First-principles data

Calculations on a Ga atom (bonded to 4 O; 3.78 Å from the defect) at interstitial H (charge +1; as a hydroxyl; nearest metals In at 2.6 Å, Zn at 2.7 Å, Zn at 2.7 Å, Zn at 2.7 Å and Ga at 3.3 Å) in underdense amorphous InGaZnO4 of density 5.24 g/cm³ with DFT (r2SCAN) (remark: such values missed their lab check; a learned potential made the glass) yield a quadrupole coupling C_Q of ⁷¹Ga of 13.5 MHz and a field-gradient asymmetry η of 0.47. With PBEsol (partly with r2SCAN force constants) + T-matrix and Boltzmann transport, we obtain for Sn on As's site in cubic BAs (space group F-43m) (charge -1, no free-carrier scattering, 1e20 defects/cm³) (remark: the same calculation in r2SCAN missed its lab check on dopants that give free carriers) a lattice thermal conductivity at 300 K (free paths limited by boundaries to 20 nm) of 19.5 W/(m K), a lattice thermal conductivity at 300 K (free paths limited by boundaries to 100 nm) of 55.9 W/(m K) and a lattice thermal conductivity at 300 K (free paths limited by boundaries to 1000 nm) of 117 W/(m K). Calculations on tantalum and nitrogen co-doped monoclinic HfO2 (P21/c) with cation-site and anion-site dopant fractions of 3.12% and 1.56% respectively (fully relaxed, single Hf31TaO63N SQS) with DFT (r2SCAN) (remark: not checked against measurements) yield a computed band gap (counting any defect levels) of 4.13 eV. Calculations on a Cu-on-Ga substitution (Cu_Ga) in β-Ga2O3 (charge 0, spin 1, on the Ga site with 6 O at a mean 2.00 Å, about Cs symmetry, nucleus: Cu with 6 O at 1.94 to 2.05 Å, part of the defect and with the most spin) with r2SCAN on HSE06 geometries (remark: not checked against measurements) yield a quadrupole coupling eQVzz/h of ⁶³Cu of 5.59 MHz. With ωB97M-V//ωB97X-D3(BJ), we obtain for the gas-phase ion-pair formation e⁻ + SiH2Me → SiH2⁻ + CH3⁺ + e⁻ (remark: not checked against measurements) a thermochemical threshold energy at 0 K of 11.42 eV. With r2SCAN+rVV10, we obtain for the reaction Si-C + H2 → Si-H + H-C of one molecule with one Si-C bond in organosilicate glass (SiCOH) with 25% of its bridges as Si-CH2-Si (Si32C16O48H32 model) (single typical site: bond length 1.88 Å, Si under attack with 2 O and 2 C neighbors, departing C with 2 H and 2 Si neighbors and angles to the bond of 107°, 108° and 118°) (remark: the glass is a bond-switching model; other bonds change too) a zero-point correction to the transition-state energy (relative to the free gas and the empty glass) of 0.13 eV. With rev-vdW-DF2, we obtain for OCCHCO on the (10-11) surface of ruthenium (remark: this method missed its lab check) a formation energy (against H2O(g), CH4(g) and H2(g)) of 2.62 eV. With HSE06 ΔSCF on r2SCAN geometries, we obtain for a native Hf interstitial (Hf_i) in monoclinic HfO2 (charge +4, atom: O with 4 Hf at 1.97 to 2.26 Å, 2.0 Å from the defect) (remark: such values missed their lab check) a core-level O 1s binding-energy shift (relative to the same site in the perfect crystal) of 1.94 eV and a core-level O 1s binding-energy shift (relative to the mean over O's sites in the perfect crystal) of 1.68 eV. Calculations on single Ta atom on S-deficient freestanding monolayer 1T-TiS2, with a closest pair of S atoms removed from the top and bottom surfaces with RPBE on r2SCAN+rVV10 geometries (remark: the same calculation in r2SCAN+rVV10 missed its lab check; includes a lasting relaxation of the sheet; the empty opening is metastable; a lower state that displaces an atom of the sheet isn't counted) yield a binding energy (at its deepest site, against the free atom, positive if bound) of 6.39 eV and an energy relative to an adatom on the pristine sheet (at its deepest site) of -0.44 eV. With ωB97M-V/C-PCM//B3LYP-D4, we obtain for H3O⁺-assisted cleavage of the Zr–O bond by HF in water for the Zr(OH)3-OZr(OH)3 cluster model of ZrO2 (3 additional explicit water molecules, 1 M preassociated etchant, incoming ligand binds to the metal first) (remark: this method missed its lab check; the change with temperature is unreliable; the metal has fewer neighbors than in many solids, so may react far more easily than its film; the metal may hold too few waters; ωB97M-V's barriers on metals are below measured ones; forms with a further bridge, which can be much lower, were left out) a log10 of the Eyring rate per bond in s⁻¹ (80 °C, 1 mol/L of preassociated etchant) of 4.2. Calculations on a La-on-Zr substitution (La_Zr) in monoclinic ZrO2 (space group P21/c) (charge 0, spin 1/2, about C1 symmetry, nucleus: Zr with 7 O at 2.04 to 2.26 Å, 3.18 Å from the atom with the most spin) with PBEsol on HSE06 geometries (remark: a lower, rearranged state exists; the isotropic part is numerically unsure by about 3 MHz; the isotropic part lacks core polarization) yield an isotropic ⁹¹Zr hyperfine coupling a of 4.07 MHz. With ωB97M-V//ωB97X-D3(BJ), we obtain for OH⁻ loss from SnH3(OH)⁻ to form SnH3 in the gas phase (remark: not checked against measurements; the ion is at best metastable) a dissociation energy at 0 K of 2.03 eV. Calculations on the gas-phase dissociative electron attachment e⁻ + C2H4 → CH2⁻ + CH2 (parent molecule: ethylene) with r2SCAN-D4//ωB97X-D3(BJ) (remark: not checked against measurements) yield a thermochemical threshold energy at 0 K of 6.36 eV. With HISS, we obtain for interstitial Rh in 4H-SiC (space group P63mc) (net spin 1 μB at charge 0 and 0 μB at charge -1) (remark: the carrier changes its orbital on the way; such barriers missed their lab check, and real ones can be far lower) a Marcus capture barrier (hole capture at charge -1) of 0.54 eV. Calculations on InGaZnO4:Se (R3m, 2.78% substitution on the O site, [Se] = 1.4×10²¹ cm⁻³) (crystal with Ga and Zn in separate layers, periodic array of neutral dopants, site beside 1 Ga and 3 Zn, at the undoped r2SCAN lattice, site symmetry m) with DFT (r2SCAN) (remark: not checked against measurements; the cell's shape limits the site symmetry; another form is close in energy, and other methods may prefer it) yield a mean nearest-neighbor distance of Se of 2.325 Å, a shortest nearest-neighbor distance of Se of 2.313 Å, a longest nearest-neighbor distance of Se of 2.356 Å, a displacement of Se from the lattice site of 0.26 Å and a mean nearest-neighbor distance of the replaced atom in the undoped host of 1.988 Å. Calculations on the gas-phase dissociative electron attachment e⁻ + SiMe2F2 → SiMe2F + F⁻ with PBE0-D3(BJ)//ωB97X-D3(BJ) (remark: not checked against measurements) yield a thermochemical threshold energy at 0 K of 3.53 eV. Calculations on Al(CH3)3 on Mo(110) with 7.1 preadsorbed F atoms per nm² (1.12 nm² of surface per periodic cell) with r2SCAN+rVV10//rev-vdW-DF2 (remark: the same calculation in rev-vdW-DF2 missed its lab check on clean surfaces; the layer rearranges into a higher form than its reference, and a lower one may exist) yield an adsorption energy (negative if bound) of -2.02 eV. With r2SCAN+rVV10//rev-vdW-DF2, we obtain for the CN adlayer on the Si-terminated NiSi2(111) surface (1.15 nm² of surface per periodic cell) (remark: not checked against measurements; the surface itself rearranges; lies above a mixture of thinner and denser layers in rev-vdW-DF2; may be far too high, as forms that rebuild the surface were set aside) a mean formation energy per adsorbate (11.3 per nm², against CH4(g), NH3(g) and H2(g)) of 3.29 eV and a mean formation energy per adsorbate (14.8 per nm², against CH4(g), NH3(g) and H2(g)) of 3.37 eV. Calculations on the reaction [C2H3O2]* + Ru(cymene)(chd) → [C2H3O2]Ru(cymene)* + chd (Ru(cymene)(chd) = (1,3-cyclohexadiene)(p-cymene)ruthenium) at a full inhibitor layer of acetic acid (bound by AcOH + NH2* → C2H3O2* + NH3; 4.3 per nm²), less one molecule per cell, on amorphous Si3N4 surface with 4.3 NH2 nm⁻² and 4.3 NH nm⁻² (cell footprint 1.16 nm²) with r2SCAN+rVV10 (remark: not checked against measurements; its edge-sharing tetrahedra may be unusually reactive; one patch of a glass that a learned potential made; the slab has a lower form) yield a reaction energy (from the separated reactants to the separated products) of 1.37 eV. With hybrid DFT (HSE06), we obtain for Al_In with added H near the a-Al2O3/a-In3GaZn2O8 interface (6.6 Å into the a-In3GaZn2O8 from interface 1) (remark: one site in one model; shallow levels aren't counted; includes a wider rearrangement of the stack) a stable charge with the Fermi level at the VBM of amorphous In3GaZn2O8 of 3 e and a stable charge with the Fermi level at the CBM of amorphous In3GaZn2O8 of 1 e. With PBEsol on rescaled r2SCAN geometries, we obtain for a free-standing (111) nanofilm (thickness 1.12 nm) of AlRu (space group Pm-3m) (conduction along [10-1] at 300 K, ordered array of 6.5 nitrogen adatoms per nm² on the upper face of 13 atomic layers ending in aluminum on both sides) (remark: not checked against measurements) a ballistic conductance per width (Fermi level shifted by -0.2 eV) of 10.7 G₀/nm, a ballistic conductance per width (Fermi level shifted by -0.1 eV) of 9.28 G₀/nm, a ballistic conductance per width (Fermi level shifted by +0.1 eV) of 7.81 G₀/nm and a ballistic conductance per width (Fermi level shifted by +0.2 eV) of 6.30 G₀/nm. Calculations on the reaction C-H* + RuO4 → C-(RuO4·H)* at a full inhibitor layer of (dimethylamino)trimethylsilane (bound by SiMe3(NMe2) + H* → SiC3H9* + C2H7N; 0.7 per nm²) on methylated amorphous SiO2 with 2.8 Si-CH3/nm² and 1.4 OH/nm² (model of SiOCH) (cell footprint 1.45 nm²) with r2SCAN+rVV10 (remark: one patch of a glass that a learned potential made; the slab may have a lower form) yield a reacting H-O distance at the transition state of 1.13 Å, a reacting O-C distance at the transition state of 2.30 Å and a reacting C-H distance at the transition state of 1.45 Å. With hybrid DFT (HSE06), we obtain for the vacancy-H pair (V_O–H_i) in HfSiO4 (space group I41/amd) (charge -2, spin 1/2, about C1 symmetry, nucleus: Si with 4 O at 1.58 to 1.64 Å, 3.23 Å from the atom with the most spin) (remark: the isotropic part lacks core polarization) an isotropic ²⁹Si hyperfine coupling a of -13.9 MHz and an axial ²⁹Si hyperfine coupling b (A∥ = a + 2b) of -1.01 MHz. With scalar-relativistic LDA, we obtain for an isolated V⁰–Sb⁰ atom pair (lowest-energy state found, separate α and β spatial orbitals) (remark: unlike r2SCAN's) a net number of unpaired spins (1.2 Å apart) of 2, a net number of unpaired spins (1.3 Å apart) of 2 and a net number of unpaired spins (1.4 Å apart) of 2. Calculations on the reaction Si2H6(g) → SiH3* + SiH3* (dissociative adsorption; SiH3 goes to the Ge atom and SiH3 to the Si atom) at the two atoms of one dimer (bare Ge and bare Si) on otherwise hydrogen-terminated Ge(001) 2x1 surface (cell cross-section 2.56 nm² parallel to the surface) with r2SCAN+rVV10 (remark: this method missed its lab check on barriers) yield an activation barrier (from the adsorbed state) of 0.66 eV, a transition-state energy (relative to the separated reactants) of 0.13 eV, a reverse barrier of 2.49 eV and an overall barrier (largest rise from any state to a later one) of 0.66 eV. With scalar-relativistic r2SCAN, we obtain for an isolated W⁰–Bi⁰ atom pair (lowest-energy state found, separate α and β spatial orbitals) an expectation value of S² (0.45 Å apart) of 1.76, an expectation value of S² (0.5 Å apart) of 0.75, an expectation value of S² (0.6 Å apart) of 0.75, an expectation value of S² (0.7 Å apart) of 0.75, an expectation value of S² (0.8 Å apart) of 0.75 and an expectation value of S² (0.9 Å apart) of 0.75. With optB88-vdW//rev-vdW-DF2, we obtain for CH on the (211) surface of iridium (remark: the same calculation in rev-vdW-DF2 missed its lab check) a formation energy (against CH4(g) and H2(g)) of 0.51 eV. Calculations on an O atom (bonded to 4 In; 3.41 Å from the defect) at an O vacancy holding one H (charge -1; as H on metal; the missing O was bonded to 3 In; nearest metals In at 2.1 Å, In at 2.2 Å, In at 2.3 Å, In at 2.6 Å and In at 3.6 Å) in a-InGaZnO (In:Ga:Zn = 10:1:1) with HSE06 on r2SCAN geometries (remark: such values missed their lab check; a learned potential made the glass; it may ionize in a larger cell; metals trap two of the electrons, and in HSE06 such forms are almost never as stable as charge +1) yield a quadrupole coupling C_Q of ¹⁷O of 3.38 MHz. Calculations on a threefold-coordinated Si atom bonded to two Ge and one O close to the interface between a HfO2/SiO2 bilayer and Si0.75Ge0.25(001) epitaxially strained to Si (0.4 Å into the Si0.75Ge0.25 from interface 4, the lower (001) face of Si0.75Ge0.25 against SiO2, total charge 0, reaction: among the atoms of Si• + H2S, a step that breaks Hf-S and forms Si-S and Hf-H) with r2SCAN+rVV10 (remark: one path at one site in one model; not checked against measurements) yield a reaction energy (final less initial state) of 0.45 eV. Calculations on S at the fcc Rh Σ9 (114)[1-10] symmetric tilt GB (Rh-site substitution, d = 0.7 Å from the GB plane, GB area per solute 1.23 nm²) with DFT (r2SCAN) (remark: this method missed its lab check) yield a segregation energy from a substitutional site in bulk Rh (negative if bound) of -0.69 eV. Calculations on the gas-phase ion-pair formation e⁻ + Mo(cod)(CO) → Mo(cod)⁻ + CO⁺ + e⁻ (cod: 1,5-cyclooctadiene) with r2SCAN-D4//ωB97X-D3(BJ) (remark: not checked against measurements; a ground state's spin is unsure) yield a thermochemical threshold energy at 0 K of 14.98 eV. Calculations on free-standing 2H-MoTe2 monolayer with Pd at the Te site with hybrid DFT (HSE06) (remark: such sites, shapes and spins missed their lab check) yield a distance from the Pd atom to its nearest neighbour, Mo (charge -1) of 2.66 Å, a Bader charge of the Pd atom (charge -1) of -0.41 e, a distance from the Pd atom to its nearest neighbour, Mo (charge -2) of 2.65 Å and a Bader charge of the Pd atom (charge -2) of -0.45 e.